Calculated properties

r2SCAN gives the (011) face of AgInS₂ (Pnma, orthorhombic) (remark: perhaps lowered by a distortion) a surface energy of 0.40 J/m².
r²SCAN+U predicts that VB2O4 (Cc) has a volume of 9.5 Å³ per atom.
r²SCAN+rVV10 predicts that Nb2SiO5 (P-1) has a theoretical band gap of 0.27 eV.
r2SCAN predicts that Y₂CoTi₂N₅ (C2/m, monoclinic) has a density of 5.61 g/cm³, an energy above competing phases of 226 meV/atom, a cohesive energy of 6.00 eV/atom and a states at Fermi level of 0.07 per eV per atom.